{"compound": "Rh(acac)(cod) adsorbed on Rh(111) precovered with 23.5 B per nm²", "system": "1.57 nm² cell, acac: acetylacetonate, cod: 1,5-cyclooctadiene", "method": "rev-vdW-DF2", "remark": "the surface itself rearranges; an adsorbed state may be short-lived; the layer has a lower arrangement that the search missed; the search may have missed a lower arrangement of the layer", "Bader net charge Q_ads [e]": -0.64, "change in work function due to adsorption [eV]": -1.15, "top harmonic vibrational frequency of the adsorbed species [cm-1]": 3057}
{"compound": "NH2NH adsorbed on Mo(321) precovered with 9.0 CO per nm²", "system": "1.11 nm² cell", "method": "rev-vdW-DF2", "remark": "the layer rearranges into a higher form than its reference, and a lower one may exist; the layer has a lower arrangement that the search missed; the search may have missed a lower arrangement of the layer", "Bader net charge Q_ads [e]": -0.30, "change in work function due to adsorption [eV]": -0.56, "top harmonic vibrational frequency of the adsorbed species [cm-1]": 3315}
{"compound": "SiHCl₃ adsorbate on a tetragonal WSi₂(112) slab with Si termination and a pre-existing O adlayer of 12.9 atoms nm⁻²", "system": "1.24 nm² cell", "method": "rev-vdW-DF2", "remark": "the surface itself rearranges; may include a further rebuilding of the surface", "Bader net charge Q_ads [e]": 0.03, "change in work function due to adsorption [eV]": -0.30, "top harmonic vibrational frequency of the adsorbed species [cm-1]": 2255}